Simulation summary

formula  case  method  length of the Li–Cu bond at the defect center in a supercell of 64 lattice sites with single-k-point sampling [Å]
zinc-blende GaAs  copper-for-gallium substitution paired with interstitial lithium, q = -1, C3v  PBEsol at r2SCAN's lattice  2.395